Simulation summary

## diamond cubic Si (Fd-3m), defect pair of the C interstitial and substitutional Ga, charge 0, spin 1/2, about C2v symmetry, nucleus: Si with 4 Si at 2.36 to 2.37 Å, 4.95 Å from the atom with the most spin, mean of 4 alike
PBEsol on HSE06 geometries results
remark: the isotropic part lacks core polarization
isotropic ²⁹Si hyperfine coupling a: -7.44 MHz
axial ²⁹Si hyperfine coupling b (A∥ = a + 2b): -0.37 MHz

## β-Si3N4 (P63/m), interstitial Pt, charge +1, spin 1/2, about Ci symmetry, nucleus: Si with 4 N at 1.71 to 1.77 Å, 2.84 Å from the atom with the most spin, mean of 2 alike
HSE06 results
remark: the isotropic part lacks core polarization
isotropic ²⁹Si hyperfine coupling a: -1.16 MHz
axial ²⁹Si hyperfine coupling b (A∥ = a + 2b): -0.56 MHz

## 4H-SiC, Co interstitial, 4H polytype, charge +1, spin 1, about C3v symmetry, nucleus: Si with 4 C at 1.81 to 1.98 Å and 1 Co at 2.12 Å, 2.12 Å from the atom with the most spin, mean of 3 alike
PBEsol on HSE06 geometries results
remark: the isotropic part lacks core polarization
isotropic ²⁹Si hyperfine coupling a: 4.79 MHz
axial ²⁹Si hyperfine coupling b (A∥ = a + 2b): 1.01 MHz

## alpha-quartz SiO2 (P3221), As on Si's site next to F on O's site, charge +1, spin 1/2, about C1 symmetry, nucleus: Si with 4 O at 1.59 to 1.67 Å, 3.02 Å from the atom with the most spin
r2SCAN on HSE06 geometries results
remark: this charge is never the stable one; the isotropic part lacks core polarization
isotropic ²⁹Si hyperfine coupling a: 5.88 MHz
axial ²⁹Si hyperfine coupling b (A∥ = a + 2b): 0.29 MHz